CdSc$_{3}$N (space group Pm-3m, No. 221); DFT-r2SCAN; E$_{form}$ -1.12 eV per atom
MgCu$_{2}$SiTe$_{4}$ (space group I-42m, No. 121); DFT-r2SCAN; E$_{form}$ -0.34 eV per atom
Ti5O2 (space group C2/c); DFT-r2SCAN; E$_{form}$ -1.71 eV per atom
LaAuSb2 (space group P4/nmm); r²SCAN+rVV10; E$_{form}$ -0.87 eV per atom
NbCoB2 (space group Pnma); DFT-r2SCAN; E$_{form}$ -0.62 eV per atom
Ca2Tb3Te6 (space group C2/m); r²SCAN+rVV10; E$_{form}$ -1.76 eV per atom
Sn$_{2}$Pd$_{9}$Ta (space group P4/mmm, No. 123); DFT-r2SCAN; E$_{form}$ -0.50 eV per atom
AlAcO$_{3}$ (space group Pm-3m, No. 221); DFT-HSE06; E$_{form}$ -3.41 eV per atom
Ti$_{4}$Ni$_{15}$O$_{24}$ (space group P-3m1, No. 164); r²SCAN+U; E$_{form}$ -1.79 eV per atom
Nb$_{2}$HfScC$_{4}$ (space group R-3m, No. 166); DFT-r2SCAN; E$_{form}$ -0.82 eV per atom
HgNa$_{3}$F$_{7}$ (space group P1, No. 1); DFT-r2SCAN; E$_{form}$ -2.05 eV per atom
SnInTe$_{2}$ (space group R-3m, No. 166); DFT (LDA); E$_{form}$ -0.27 eV per atom
clinopyroxene FeCaGe$_{2}$O$_{6}$; r²SCAN+U; E$_{form}$ -2.21 eV per atom
Ta2Mo (space group P4/nmm); DFT-r2SCAN; E$_{form}$ -0.09 eV per atom
Pt7Sb (space group Fm-3m); rev-vdW-DF2; E$_{form}$ -0.09 eV per atom
Ti$_{2}$In$_{2}$O$_{7}$ (space group Pnma, No. 62); DFT-r2SCAN; E$_{form}$ -2.58 eV per atom
BaPb3 (space group R-3m); DFT-r2SCAN; E$_{form}$ -0.49 eV per atom; vs observed: formation enthalpy -42 kcal/mol (298 K)
TaO$_{5}$P (space group Pnma, No. 62); DFT-HSE06; E$_{form}$ -2.73 eV per atom
ZnSc$_{2}$S (space group P6$_{3}$/mmc, No. 194); DFT-r2SCAN; E$_{form}$ -1.12 eV per atom
SnTi$_{3}$N (space group Cmcm, No. 63); DFT-r2SCAN; E$_{form}$ -1.08 eV per atom
Tl$_{3}$Tb$_{5}$ (space group I4/mcm, No. 140); DFT-r2SCAN; E$_{form}$ -0.46 eV per atom
Zn5SeS4 (space group I-4m2); DFT-HSE06; E$_{form}$ -0.95 eV per atom
AuLaO$_{2}$ (space group P6$_{3}$/mmc, No. 194); DFT-r2SCAN; E$_{form}$ -2.37 eV per atom
Tl2AlF5·H2O (space group Cmcm), no spin; r²SCAN+rVV10; E$_{form}$ -2.46 eV per atom
Bi$_{5}$S$_{7}$ (space group C2/m, No. 12); DFT-r2SCAN; E$_{form}$ -0.35 eV per atom
Au$_{4}$Pd$_{7}$Mg (space group P4/mmm, No. 123); DFT-r2SCAN; E$_{form}$ -0.21 eV per atom
Ag$_{2}$Pd (space group C2/m, No. 12); DFT-r2SCAN; E$_{form}$ -0.07 eV per atom
Be$_{2}$TeS (space group I-42d, No. 122); r²SCAN+rVV10; E$_{form}$ -0.78 eV per atom
IrGaCa$_{2}$O$_{6}$ (space group P2$_{1}$/c, No. 14); DFT-r2SCAN; E$_{form}$ -2.16 eV per atom
Sc$_{5}$GeS$_{4}$ (space group I4/m, No. 87); DFT-r2SCAN; E$_{form}$ -1.91 eV per atom
ZnYCsTe$_{3}$ (space group Cmcm, No. 63); r²SCAN+rVV10; E$_{form}$ -1.31 eV per atom
Sn (space group Fm-3m, No. 225); DFT-PBEsol; E$_{form}$ 0.03 eV per atom; vs observed: Sn (gray, Fd-3m): formation enthalpy -0.5 kcal/mol (298 K)